Computed values

| Crystal | Space group | Case | Method | Average volume per atom [Å^3/atom] |
|---|---|---|---|---|
| Sr2TiNbO6 | I4/m | +1% uniaxial strain along [100] | r2SCAN | 12.6 |